Computed values

Task: estimate the PBEsol+D3 result for monoclinic BiSbSSeTe (#12) (remark: doubtful: it includes the strain energy of another functional's geometry).
Answer: energy relative to the composition-weighted average of Sb₂SSeTe and Bi₂SSeTe in their C2/m forms -6.855 meV/atom